Calculated properties

Within SCAN, 3R-AgRhO₂ is found to have a ΔE_f of -0.78 eV per atom.
ZnIn₆SiAs₂Se₉ (P3m1, No. 156) was studied in r2SCAN, of the electrons alone, at long wavelengths, where its double refraction equals 0.038 and its n equals 2.555.
Cu₂AsO₄ (Pnma, No. 62) was studied in r2SCAN+U (remark: the magnetic order is undecided), where its energy of the lowest non-ferromagnetic order relative to the ferromagnetic state equals 0.0 meV per magnetic atom.
Measurements on Mg2SiO4 (forsterite, Pnma) find a band gap of 8.7 eV (300 K, normal-incidence specular reflectance). Within HSE06, wadsleyite (Mg₂SiO₄) is found to have a calculated smallest direct band-gap energy E_g,dir of 6.64 eV.
Hf5O2N5 (C2/m) was studied in r²SCAN, where its shear modulus G equals 144 GPa and its E equals 364 GPa.
The (0001) surface of AgScTe2 (R-3m) was studied in r²SCAN (remark: perhaps lowered by a distortion), where its specific surface energy equals 0.26 J m⁻².
columbite-type NiV₂O₆ was studied in r2SCAN+U, where its r2SCAN+U BTE phonon MFP at 50% thermal conductivity accumulation at 300 K equals 27.7 nm and its Γ_4ph/Γ_total of heat-carrying phonons at 300 K (r2SCAN+U, BTE) equals 4.5 %.
KWMo₂Te₃ (potassium tungsten molybdenum telluride) (P2₁/m, No. 11) was studied in r²SCAN, where its calculated density equals 6.89 g/cm3, its energy relative to the most stable decomposition products equals 0 meV atom⁻¹, its cohesive energy E_c equals 4.37 eV per atom and its density of states at the Fermi level equals 0.13 per eV per atom.
Within r2SCAN+rVV10, Na₂MgSiS₄ (Pc, No. 7) is found to have a calculated density of 2.18 g/cm3, an energy relative to the most stable decomposition products of 37 meV atom⁻¹ and a cohesive energy E_c of 3.93 eV per atom.
Na₂InAlSn₄ intermetallic (Cc, No. 9) (temperature: 900, bands: hse06, carriers: electrons, doping: 19) was studied in perturbation theory (r2SCAN), where its ε_∞ used in AMSET equals 19.9.
Within r2SCAN+rVV10, the (102) surface of K3AgAl4O8 (P21/c) is found to have a specific surface energy of 1.33 J m⁻².
Within r2SCAN+rVV10, CdZnAs₂ (cadmium zinc arsenide) (Pca2₁, No. 29) is found to have a bulk modulus K of 63 GPa.
Within Boltzmann equation in PBEsol, Ba₂La₂Nd₂Mg₃HfTa₂O₁₈ (P2₁/c, No. 14) (temperature: 600) is found to have an average phonon linewidth-to-frequency ratio at 600 K from the Boltzmann transport equation with PBEsol of 8.30 %.
Within r²SCAN, a (010)-oriented surface of TaMo₃ intermetallic (Imma, No. 74) is found to have a specific surface energy of 3.03 J m⁻².
A (100)-oriented surface of Mo₂B (molybdenum boride) (I4/m, No. 87) was studied in r²SCAN, where its specific surface energy equals 3.31 J m⁻².
Within HSE06+D3, NaCuS (sodium copper sulfide) (R3m, No. 160) is found to have a net magnetization of 0.00 μB per atom.
Within r2SCAN+U with independent particles and r2SCAN+U's gap, where absorption reaches 1 per μm, NbVO₄ (niobium vanadium oxide) (I4₁md, No. 109) (remark: by direct transitions alone, 0.07 eV above the indirect gap) is found to have an optical absorption edge taken at α = 1 μm⁻¹ of 1.18 eV.
Within r2SCAN+rVV10, Ca₂Y₃Te₄F₂ (P3̄m1, No. 164) is found to have a volume of 25.2 Å³ per atom.
Within r²SCAN, Na₄B₅C₅ (Ima2, No. 46) is found to have a shear modulus G of 73 GPa and an E of 184 GPa.
ZnGa₂SnP₄ (zinc gallium tin phosphide) (I4̄, No. 82) (temperature: 300) was studied in r2SCAN+rVV10, where its maximum directional lattice thermal conductivity at 300 K from the Boltzmann transport equation with r2SCAN equals 49.55 W/m-K, its r2SCAN-BTE orientationally averaged lattice thermal conductivity at 300 K in the isotopically pure limit equals 55.73 W/m-K, its 4ph scattering rate Γ_4ph normalised by the total rate for heat-carrying modes at 300 K (BTE with r2SCAN force constants) equals 12.2 %, its r2SCAN BTE mean free path Λ_50 at 50% thermal conductivity accumulation at 300 K equals 513.0 nm, its κ_ph,a (300 K, r2SCAN BTE) equals 49.55 W/m-K and its b-axis lattice thermal conductivity at 300 K from the Boltzmann transport equation with r2SCAN equals 49.55 W/m-K.
Within r²SCAN, MgZr(BO₃)₂ (R3̄, No. 148) is found to have a mean linear thermal expansion coefficient at 300 K within the full quasi-harmonic approximation (r2SCAN) of 6.6 10⁻⁶/K and a fraction of the positive contribution to thermal expansion canceled by modes with negative Grüneisen parameters at 300 K (r2SCAN) of 3 %.
In₄Sn₃ intermetallic (R3̄m, No. 166) (start: r²SCAN) was studied in G₀W₀@r2SCAN, where its G0W0 electron lifetime at 2 eV equals 12.2 fs, its electron inelastic mean free path λ at 2 eV in the G0W0 approximation equals 16.5 nm, its G0W0 quasiparticle lifetime of holes 2 eV below the Fermi level equals 9.3 fs, its G0W0 hole inelastic mean free path at 2 eV equals 10.8 nm and its electron inelastic mean free path λ at 5 eV in the G0W0 approximation equals 2.9 nm.
Within r²SCAN, Nd₂Co₃Al₉ intermetallic (Cmcm, No. 63) is found to have an electron velocity at the Fermi level of 3.10 10⁵ m/s.
LiAgCuAlSe₄ (I4̄, No. 82) was studied in r2SCAN+rVV10, where its volume equals 22.6 Å³ per atom.
Within r²SCAN, LaAl₄Sb₅ (lanthanum aluminum antimonide) (P3m1, No. 156) is found to have a bulk modulus K of 51 GPa.
Within r²SCAN, a (110)-oriented surface of Pd₅Cu₂In₂ intermetallic (P4₂/mnm, No. 136) is found to have a vacuum work function of 4.45 eV.
Within r²SCAN, a (103̄)-oriented surface of Mg₂HfZr₃N₆ (magnesium hafnium zirconium nitride) (P1̄, No. 2) is found to have a vacuum work function of 2.18 eV.
Co₂Pt₃ intermetallic (I4/mmm, No. 139) was studied in r²SCAN, where its ΔE_f equals -0.14 eV per atom.
CdZnSbAs (Pca2₁, No. 29) was studied in r²SCAN, where its κ_ph,a (300 K, r2SCAN BTE) equals 1.12 W/m-K, its b-axis lattice thermal conductivity at 300 K from the Boltzmann transport equation with r2SCAN equals 1.24 W/m-K, its r2SCAN BTE lattice thermal conductivity along c at 300 K equals 1.25 W/m-K, its r2SCAN BTE mean free path Λ_50 at 50% thermal conductivity accumulation at 300 K equals 54.4 nm, its r2SCAN-BTE orientationally averaged lattice thermal conductivity at 300 K in the isotopically pure limit equals 1.21 W/m-K and its 4ph scattering rate Γ_4ph normalised by the total rate for heat-carrying modes at 300 K (BTE with r2SCAN force constants) equals 8.8 %.
Within HSE06, InGa₇Se₁₁ (indium gallium selenide) (P1, No. 1) (temperature: 300) is found to have a BTE-calculated κ_latt in the direction of easiest heat flow at 300 K (DFT-HSE06) of 1.01 W/m-K, an average isotopically pure lattice thermal conductivity at 300 K (BTE, HSE06) of 0.92 W/m-K, a relative contribution of four-phonon processes to the scattering of heat-carrying modes at 300 K, from the Boltzmann transport equation with HSE06 of 18.0 %, a cutoff MFP giving half of the total lattice thermal conductivity at 300 K by the BTE with the HSE06 hybrid functional of 54.5 nm, a 300 K lattice thermal conductivity (LTC) along a from the Peierls–Boltzmann equation using HSE06 of 0.95 W/m-K and a HSE06-BTE κ_l ∥ b at 300 K of 0.86 W/m-K.
Au₅Si₃ (gold silicide) (C2/m, No. 12) was studied in r²SCAN, where its volume equals 18.4 Å³ per atom.
Within AMSET without the carriers' screening of phonons (r2SCAN's bands fitted to HSE06's, with spin-orbit coupling), CuTcO4 (Cmcm) (temperature: 600, bands: hse06, carriers: holes, doping: 19) is found to have a Seebeck coefficient calculated with AMSET at 600 K and a hole concentration of 10¹⁹ cm⁻³ of 530 μV/K, a maximum p-type power factor at 600 K from AMSET of 6.5 μW/(cm K²), a (S²σ)_max for hole doping along the highest-PF axis (AMSET, T = 600 K) of 13.8 μW/(cm K²), a ratio of the maximum p-type power factor along the best axis to the worst-axis power factor at the same carrier concentration (AMSET, 600 K) of 21.4 and a ZT_max (p-type, T = 600 K, κ_ph assumed) of 0.33.